Computed values

| formula | space group | functional | result |
|---|---|---|---|
| InMn2Rh3 | P4/mmm | LDA (VWN) | density of states within about 0.2 eV of the Fermi level 0.627 states/eV per atom; spin polarisation near the Fermi level 75.53 %; largest spin moment on one atom 3.356 μB |
| RuZr₆TeSe | P6̄ | revTPSS | density of states within about 0.2 eV of the Fermi level 0.788 states/eV per atom |